Calculated properties

PdSn3 (space group Pmmn), +1% biaxial strain in the (001) plane, other dimensions held | DFT (PBEsol) | elastic strain energy: 1.987 meV/atom | mean in-plane stress (negative in compression): 1.395 GPa
monoclinic Ru2GeSi (space group P21), -1.2% isotropic strain within the (010) plane | DFT (r2SCAN) | maximum first-shell Ru–neighbour separation r_max: 2.954 Å | εzz (z normal to the (010) plane): 1.398 %
triclinic CrPt4 (space group P-1), -1.2% isotropic strain within the (100) plane | DFT (PBEsol) | N(E) within ~0.4 eV of EF: 1.189 states/eV per atom | max. atomic spin moment ms: 2.129 μB | elastic strain energy: 5.072 meV/atom | mean in-plane stress (negative in compression): -4.692 GPa
tetragonal TiMnPt2 (space group P4/mmm) | DFT (PBEsol) | N(E) within ~0.2 eV of EF: 0.719 states/eV per atom | avg. Fermi velocity vF: 3.522 10⁵ m/s | spin polarization near the Fermi level: -46.25 % | arithmetic mean of the Voigt and Reuss shear moduli: 110.5 GPa | VRH-averaged elastic modulus E: 280.9 GPa | C11: 286.4 GPa
SiC (space group P3m1), -2% biaxial strain in the (11-20) plane | GFN1-xTB (tight binding) | me*: 0.61 mₑ; vs measured: unstrained SiC (α, wurtzite, P63mc): electron mass 0.6 m_e
HfTiRh6 (space group P4/mmm), +1.2% biaxial strain in the (001) plane | DFT (r2SCAN) | N(E) within ~0.2 eV of EF: 0.870 states/eV per atom | elastic strain energy: 4.698 meV/atom | mean in-plane stress (negative in compression): 4.159 GPa
tetragonal AlB4N5 (space group I-4m2), -0.5% isotropic strain within the (100) plane | LAK | mh* (harmonic average over directions): 0.965 mₑ | elastic strain energy: 1.092 meV/atom | mean in-plane stress (negative in compression): -4.504 GPa
V5Se4 (space group I4/m), on the lattice of Ta5Se4 | DFT (PBEsol) | N(E) within ~0.2 eV of EF: 0.925 states/eV per atom | C11: 37.14 GPa | C12: -28.66 GPa | C13: -40.75 GPa | C33: 60.68 GPa | C44: 51.21 GPa